First-principles data

- the rock-salt TiN(001) / C11b MoSi2(110) junction, listed from the bottom up, matched at 12:6 surface cells, strained by up to 2%, each crystal's close-packed rows turned from the last one's by 3°: DFT-r2SCAN (remark: this method missed its lab check; an idealized interface) work of adhesion between TiN (bottom) and MoSi$_2$ (top) 1.22 J/m2
- Ru(CH$_2$C(CH)CH$_2$)(CO)$_3$* dissociation to Ru(CO)$_3$* and CH$_2$C(CH)CH$_2$* on Al-terminated RuAl(100): rev-vdW-DF2 (remark: this method puts whole depositions too far uphill) ΔE$_{rxn}$ (species adsorbed separately) -0.75 eV
- O-segregated W(001)/TiN(001) coincidence interface, one solute atom per 0.80 nm², matched at 8:9 surface cells, rotated by 45°, TiN strained by -0.2% and -0.2%: RPBE (remark: the same calculation in r2SCAN missed its lab check; an idealized interface, with no sites tried inside the TiN) Rice-Wang change in cleavage work per impurity atom (negative when embrittling), impurity left on the W side of the cleaved interface -1.68 eV
- amorphous In-Ga-Zn oxide (In:Ga:Zn = 2:1:1), Ga atom (bonded to 4 O; 3.61 Å from the defect) at an O vacancy holding one H (charge -1; as H on metal; the missing O was bonded to 2 In and 2 Zn; nearest metals Zn at 1.5 Å, In at 2.1 Å, In at 2.2 Å, Zn at 2.4 Å and In at 3.4 Å): LAK on r²SCAN geometries (remark: such values missed their lab check; a learned potential made the glass; it may ionize in a larger cell; metals trap two of the electrons, and in HSE06 such forms are almost never as stable as charge +1) nuclear quadrupole coupling constant C_Q of ⁷¹Ga 16.7 MHz
- Mn at the Σ11 (113)[1-10] symmetric tilt grain boundary in fcc Ir, one solute atom per 0.86 nm²: DFT-r2SCAN (remark: only its sign was checked against measurements) change in ideal work of separation per segregant atom, Rice-Wang thermodynamic model, segregant at its most favourable site on either fracture surface (negative if embrittling) -0.46 eV, ΔW$_{sep}$ per unit area with the solute on its preferred fracture surface, at the most stable site -0.09 J/m2
- gaseous WCl3(OH), name: trichloro(hydroxo)tungsten: ωB97M-V//ωB97X-D3(BJ) W 5d character of the excess-electron orbital in the relaxed anion 70 %, Cl 3p character of the excess-electron orbital in the relaxed anion 23 %, excess-electron orbital weight outside the occupied free-atom shells (relaxed anion) 4 %, r$_{rms}$ of the extra electron's orbital in the relaxed anion 1.7 angstrom
- La:Hf$_{0.5}$Zr$_{0.5}$O$_2$ in the antipolar Pbca phase, 6.25 cation% La, with compensating V_O on 1.56% of O sites, clamped to the polar phase's (001) plane at 0% biaxial strain, in its own lowest orientation, one quasi-random Hf15Zr15La2O63 cell: DFT (LDA) (remark: not checked against measurements) pseudocubic short-axis length 5.022 angstrom, pseudocubic lattice parameter b$_{pc}$, with a$_{pc}$ ≤ b$_{pc}$ ≤ c$_{pc}$ 5.048 angstrom, largest of the three pseudocubic cell lengths 5.225 angstrom
- low-density a-InGaZnO$_4$ model with ρ = 4.75 g·cm⁻³, O atom (bonded to 3 In and 1 Ga; to 2 In and 1 Ga without the defect; 2.83 Å from the defect) at interstitial H (charge -1; as H on metal; nearest metals In at 1.7 Å, Zn at 3.2 Å, Ga at 3.4 Å, Ga at 3.7 Å and Zn at 3.8 Å): HSE06 on r²SCAN geometries (remark: such values missed their lab check; a learned potential made the glass; usually not the lowest form at this charge) ¹⁷O quadrupole coupling C_Q (eQV_zz/h) -3.17 MHz
- wurtzite AlN with Ca on 4.17% of the cation sites and Ge on 4.17% of the cation sites, stress-free, one quasi-random Al44Ca2Ge2N48 cell: DFT-HSE06 (remark: the same calculation in r2SCAN+rVV10 missed its lab check) kt² 7.0 %
- clean GaN(11-20), reaction Ga(CH3)3(g) → Ga(CH3)2* + CH3* (dissociative adsorption; Ga(CH3)2 goes to the N atom and CH3 to the Ga atom) at two bonded surface atoms (bare Ga and bare N), 1.14 nm² cell: r²SCAN+rVV10 new Ga-N bond length in the product 1.91 angstrom, new C-Ga bond length in the product 1.97 angstrom
- SiFI(ads) → SiI(ads) + F(ads) on NiSi(010) (Ni/Si termination, b < a < c): rev-vdW-DF2 (remark: not checked against measurements) ΔE$_{rxn}$ (species adsorbed separately) -0.15 eV
- one N2 molecule on free-standing monolayer h-BN with a triangular nine-atom hole (six B and three N) whose 9 rim atoms each carry one H: transition-state theory on rev-vdW-DF2 on r²SCAN+rVV10 geometries (remark: not checked against measurements; a lower path may be missing; rough, by a factor of ten or more; no tunnelling) log₁₀ of the per-pore translocation rate in s⁻¹ from gas at 25 °C and 1 bar 4.9, log₁₀ of the per-pore translocation rate in s⁻¹ from gas at 400 °C and 1 bar 6.1